{"formula": "hexagonal BaGeSi3O9", "sg": "#188", "xc": "r²SCAN", "density [g/cm³]": 4.03, "formation energy ΔEcp relative to the most competing phases [meV/atom]": -17, "cohesive energy per atom [eV per atom]": 6.12}
{"formula": "tetragonal YMgSi", "sg": "#139", "xc": "r²SCAN", "density [g/cm³]": 3.59, "cohesive energy per atom [eV per atom]": 4.13, "N(EF) [per eV per atom]": 0.343}
{"formula": "cubic TiReCoSi", "sg": "#216", "xc": "r²SCAN", "density [g/cm³]": 10.45, "cohesive energy per atom [eV per atom]": 5.89}
{"formula": "cubic HfBe", "sg": "#221", "xc": "r²SCAN+rVV10", "density [g/cm³]": 10.39, "cohesive energy per atom [eV per atom]": 5.40, "N(EF) [per eV per atom]": 0.234}
{"formula": "CsCl-type PdBe", "measured": "density 8.54 g/cm³ (X-ray density)", "xc": "r²SCAN", "density [g/cm³]": 8.62, "cohesive energy per atom [eV per atom]": 4.53, "N(EF) [per eV per atom]": 0.465}
{"formula": "hexagonal Li4Pt3", "sg": "#191", "xc": "GGA-PBE", "density [g/cm³]": 9.23, "formation energy ΔEcp relative to the most competing phases [meV/atom]": 79, "cohesive energy per atom [eV per atom]": 3.80, "N(EF) [per eV per atom]": 0.30}
{"formula": "tetragonal LaCuAs2", "sg": "#139", "xc": "r²SCAN", "density [g/cm³]": 7.02, "formation energy ΔEcp relative to the most competing phases [meV/atom]": 7, "cohesive energy per atom [eV per atom]": 4.38, "N(EF) [per eV per atom]": 0.22}
{"formula": "trigonal Ce2ThO6", "sg": "#164", "xc": "r²SCAN", "density [g/cm³]": 8.11, "formation energy ΔEcp relative to the most competing phases [meV/atom]": 7, "cohesive energy per atom [eV per atom]": 7.31}
{"formula": "BaPaF7", "sg": "P21/m", "xc": "r²SCAN", "density [g/cm³]": 5.91, "formation energy ΔEcp relative to the most competing phases [meV/atom]": 5, "cohesive energy per atom [eV per atom]": 5.78}
{"formula": "cubic Lu3CSb", "sg": "#221", "xc": "r²SCAN", "density [g/cm³]": 10.43, "formation energy ΔEcp relative to the most competing phases [meV/atom]": 63, "cohesive energy per atom [eV per atom]": 5.36, "N(EF) [per eV per atom]": 0.50}
{"formula": "hexagonal Ir6In2Sn3B2", "sg": "#189", "xc": "LDA", "density [g/cm³]": 14.04, "N(EF) [per eV per atom]": 0.26}
{"formula": "monoclinic AgCdInS3", "sg": "#4", "xc": "r²SCAN", "density [g/cm³]": 4.79, "formation energy ΔEcp relative to the most competing phases [meV/atom]": 1, "cohesive energy per atom [eV per atom]": 3.19}